[r2SCAN meta-GGA] Sn1 V2 (space group I4/mmm, #139): density = 7.43 g/cm³, cohesive energy = 4.37 eV/atom